First-principles data

When a Ga atom (neighbours O at 1.80, 1.81 and 1.86 Å; H at 1.61 Å; nearest metal Ga at 3.04 Å; 1.61 Å from the defect) at an O vacancy holding one H (charge +1; as H on metal; the missing O was bonded to 3 Ga; nearest metals Ga at 1.7 Å, Ga at 2.1 Å, Ga at 3.0 Å, Ga at 3.0 Å and Zn at 3.1 Å) in amorphous Ga-Zn-O with Ga:Zn = 2:1 is calculated with r2SCAN ΔSCF (remark: not checked against measurements; a learned potential made the glass; without the cell's charged background, about 0.2 eV higher per unit of positive charge), the ΔBE(Ga 2p) relative to the Ga mean in the defect-free film is 0.19 eV.